DFT results

GaO4P(100) slab (space group I-4, #82), 9.9 Å slab by DFT (PBEsol) => ionization potential (IP) 8.52 eV
N5Ni3ScV (space group Amm2, #38) by MACE-MPA-0 (machine-learned potential) => highest phonon frequency at q = 0 for the cell used in the calculation 718.6 cm^-1, energy relative to the composition-weighted average of ScV4N5 and ScNi4N5 in their P4/mmm forms -76.17 meV atom⁻¹
Hf2Se6Zr (space group C2/m, #12), free-standing 2D crystal, 1L by HSE06@PBE => calculated smallest valence-to-conduction band gap at the same k-point 1.437 eV
Al2AuCu (space group P2_1/m, #11) by DFT (PBEsol) (remark: without LO-TO splitting) => top zone-centre optical mode 358 cm^-1
ε-Fe(10-11) slab, 7.5 Å slab by DFT (PBE) (remark: doubtful) => mean distance to the closest neighbouring atom 2.336 Å, vertical distance between the film's topmost and bottommost nuclei 5.737 Å, smallest interatomic separation 2.294 Å
BeCdSSe(11-20) slab (space group R3m, #160), 3.9 Å slab by PBE+D3(BJ) => calculated energy gap 3.00 eV
AlO3Sc (space group R32, #155) by DFT (r2SCAN) => calculated maximum bandgap in the neighbourhood of the Fermi energy 4.950 eV, calculated gap between the highest occupied and lowest unoccupied levels 4.950 eV
ordered W0.25Mo0.75Te2 (space group P-6m2, #187) by rVV10 => calculated maximum bandgap in the neighbourhood of the Fermi energy 0.680 eV, calculated gap between the highest occupied and lowest unoccupied levels 0.680 eV
CrCuS2 (space group R3m, #160), neutral Cu(Cr), periodic cell with 28 atoms by DFT (r2SCAN) => average outward displacement of the defect's nearest neighbors 0.026 Å, largest displacement magnitude among host-lattice atoms 0.168 Å
rock salt AgCl(001) slab, 8.2 Å slab by MACE-MPA-0+D3(BJ) (machine-learned potential) => surface energy 0.37 J/m^2
CdZn4Se5 (space group I-4m2), (100) surface, 4.0 Å film by DFT-LDA => ionization potential (IP) 5.78 eV
LuMg3, (111) slab, t ≈ 10 Å, outermost Lu atoms replaced with Y by DFT-LDA => mean distance to the closest neighbouring atom 3.100 Å, geometric thickness (center to center of the outermost atoms) 7.850 Å, distance from a substituted site to the nearest host atom in the film 3.169 Å
FeMo2O8Rb(10-10) slab (space group P-3m1, #164), 14.6 Å slab by PBEsol+U (remark: doubtful: it includes the strain energy of another functional's geometry) => surface energy 1.98 J/m^2
beta-quartz O2Si by DFT (PBE) => electron band mass 0.52 m₀ [experiment: O2Si (amorphous): electron mass = 0.5 m_e (film, tunnelling effective mass, thermally grown thin oxide, Fowler-Nordheim tunnelling)]
Mg2CdO3 (space group I4/mmm), (110) surface, 8.9 Å film by DFT (PBE) => electron affinity χ 3.10 eV
C2SiTi (space group P3m1, #156), neutral V(C) (next to 3 Si and 1 Ti), relative to the pure elements, supercell of 36 atoms by DFT (PBEsol) => formation energy E_f 2.43 eV